PBEsol on r²SCAN+rVV10 geometries run on (La, Al) co-substituted perovskite SrTiO3 (1 La on Sr sites and 1 Al on Ti sites per 4 formula units), configuration: lowest energy found, film orientation: (001), biaxial strain: -3%, space group: P2, axes: pseudocubic with a ≤ b (remark: this method missed its lab check; for one orientation of the dopants) finished: optical permittivity along a = 5.69, optical permittivity along b = 5.83, optical permittivity along c = 5.60